DFT results

Calculations on an In dangling bond (backed by two As and one O) near the interface of HfO2 on In-terminated InAs(001) (0.3 Å into the InAs from interface 1, the upper cation-terminated (001) face of InAs against HfO2, total charge 0, reaction: In• + HCl → In-Cl + H) with r2SCAN+rVV10 (remark: one path at one site in one model; the released atom ends up bonded, not free; the start is hardly a minimum; not checked against measurements) yield an E_IS relative to neutral DB + HCl(g) of 0.40 eV.
With LC-ωPBE, we obtain for a Si dangling bond bonded to three C atoms near the interface between nitrided SiO₂ and the polar faces of 4H-SiC (0.7 Å into the 4H-SiC from interface 1, the Si face, (0001), of 4H-SiC against nitrided SiO2, total charge 0, reaction: Si• + HCl → Si-Cl + H) (remark: one path at one site in one model; not checked against measurements) an E_IS relative to neutral DB + HCl(g) of 1.08 eV, a ΔE_TS vs. DB⁰ + HCl(g) of 1.36 eV, a formation energy of the final state from the neutral dangling bond and gas-phase HCl of 0.44 eV and a reaction energy at infinite separation of reactants and products of 0.24 eV.
Calculations on an As dangling bond (backed by two Ga) near the interface of Al2O3 on As-terminated GaAs(001) (0.7 Å into the GaAs from interface 1, the upper As-terminated (001) face of GaAs against Al2O3, total charge 0, reaction: among the atoms of As• + HCl, a step that breaks Cl-H and forms As-H and Al-Cl) with r2SCAN+rVV10 (remark: one path at one site in one model; not checked against measurements) yield an E_IS relative to neutral DB + HCl(g) of 0.27 eV.